Computed values

We ran r2SCAN on the Y-Ni-Pt-Al compound Y2NiPt3Al4 [P-4m2, #115] and found that its principal component of the electric field gradient at the yttrium site is 4.43 ×10²¹ V/m², its Y quadrupolar asymmetry parameter η_Q is 0.06, its principal component of the electric field gradient at the nickel site is -2.55 ×10²¹ V/m², its Ni quadrupolar asymmetry parameter η_Q is 0.00, its magnitude of C_Q(Ni) is 9.98 MHz and its highest nuclear quadrupole resonance frequency of nickel is 4.99 MHz.